First-principles data

With r2SCAN+U+rVV10, we obtain for TlAg2MnBr6 in #146 a field gradient Vzz (Tl) of 6.46 ×10²¹ V/m², a field gradient's asymmetry (Tl) of 0.01, a field gradient Vzz (Mn) of 0.12 ×10²¹ V/m², a field gradient's asymmetry (Mn) of 0.17, a quadrupole coupling size (Mn) of 0.955 MHz and a highest NQR line (Mn) of 0.285 MHz.
Calculations on Li8Sb2Te in #71 with r²SCAN yield an electrons per atom (filled shells, Sb 5s) of 1.6, a band centre from the valence band top (filled shells, Sb 5s) of -8.59 eV, an electrons per atom (filled shells, Sb 5p) of 4.9, a band centre from the valence band top (filled shells, Sb 5p) of -1.63 eV, an electrons per atom (filled shells, Te 5s) of 1.8 and a band centre from the valence band top (filled shells, Te 5s) of -11.36 eV.
Calculations on V3Co2Rh3 in #71 with r²SCAN yield a nearest neighbours (V–Co) of 2.45 Å and a nearest neighbours (V–Rh) of 2.59 Å.
Calculations on CsTcH2F8 in #2 with r²SCAN yield a quadrupole coupling size (Tc) of 36.9 MHz, a highest NQR line (Tc) of 6.14 MHz, a field gradient Vzz (H) of 3.41 ×10²¹ V/m², a field gradient's asymmetry (H) of 0.02, a quadrupole coupling size (H) of 0.236 MHz and a highest NQR line (H) of 0.178 MHz.
With r²SCAN, we obtain for Pt2FeGa in P4/mmm an energy of formation of -0.46 eV/atom.
With r²SCAN, we obtain for Ta2WSi6 in #21 a unscreened plasma energy of free electrons of 2.89 eV, a least unscreened plasma energy over polarisations of 2.25 eV, a lowest plasmon of 21.42 eV, a sunlight absorbed by an opaque piece of 51 %, a daylight through a 10 nm film of 17 % and a width of hyperbolic range of 0.00 eV.
With r²SCAN, we obtain for Sc5Ni2Bi in #140 a net moment of 0.14 μB/atom.
With r²SCAN, we obtain for KMgCl3 in #127 an electron density of states mass of 0.42 m_e, an effective density of conduction states at 300 K of 6.8e+18 per cm³, a distance to the next conduction band of 1.08 eV, a hole mass of 1.8 m_e, a hole density of states mass of 4.1 m_e and an effective density of valence states at 300 K of 2.1e+20 per cm³.